Calculated properties

According to HSE06 on r2SCAN geometries, an O atom (bonded to 3 In at 2.09 to 2.14 Å) in low-density non-crystalline InGaZnO4 (mass density 4.75 g/cm³) (defect-free, quenched sample 8) (remark: such values missed their lab check; a learned potential made the glass) has a ¹⁷O quadrupolar coupling constant C_Q of 5.83 MHz.